First-principles data

When an unsupported (001) slab of rutile TiO$_2$ (space group P42/mnm) containing 10 cation layers (2×2 in-plane cell, uptake of 4 NH$_3$ per face per 84 Å²) is calculated with r²SCAN+rVV10 (remark: not checked against measurements), the average M–NH$_2$ bond length for surface NH$_2$ coordinated to 1 cation is 2.01 Å, the mean Bader charge of surface μ_1-NH$_2$ is -0.59 e, the average M–NH$_3$ bond length for surface NH$_3$ coordinated to 1 cation is 2.23 Å, the mean Bader charge of surface μ_1-NH$_3$ is 0.07 e, the mean surface M–(μ_2-O) bond distance is 1.87 Å and the average Bader charge of surface O_2c is -1.15 e.
We ran r²SCAN+rVV10 on a Pca2_1 HfO$_2$ (010) slab in vacuum (6 cation layers) (polar axis [001], NH$_3$-covered surfaces (2 NH$_3$/26 Å² each)) (remark: not checked against measurements) and found that its average M–NH$_2$ bond length for surface NH$_2$ coordinated to 1 cation is 2.15 Å, its mean Bader charge of surface μ_1-NH$_2$ is -0.62 e, its average M–NH$_3$ bond length for surface NH$_3$ coordinated to 1 cation is 2.32 Å, its mean Bader charge of surface μ_1-NH$_3$ is 0.05 e, its mean surface M–(μ_2-O) bond distance is 2.03 Å and its average Bader charge of surface O_2c is -1.28 e.
When a free-standing (11-20) film of 10 cation layers cut from wurtzite (P63mc) AlN (with 3 H2O taken up on each face per 27 Å² cell) is calculated with r²SCAN+rVV10 (remark: not checked against measurements), the average M–NH$_2$ bond length for surface NH$_2$ coordinated to 1 cation is 1.81 Å, the mean Bader charge of surface μ_1-NH$_2$ is -0.78 e, the average M–NH$_3$ bond length for surface NH$_3$ coordinated to 1 cation is 1.95 Å, the mean Bader charge of surface μ_1-NH$_3$ is -0.03 e, the mean surface M–(μ_2-O) bond distance is 1.72 Å and the average Bader charge of surface O_2c is -1.64 e.